We ran HSE06+D3(BJ) on SbP (space group P-1) and found that its density of states within about 0.2 eV of the Fermi energy is 0.139 states/eV per atom. When CoV₅ (space group Cmmm, no. 65) is calculated with HISS, the density of states within about 0.2 eV of the Fermi energy is 0.520 states/eV per atom.